Simulation summary

orthorhombic Al5Pd3La2 (Ibam, #72) | DFT (r2SCAN) | ΔH_f: -0.82 eV/atom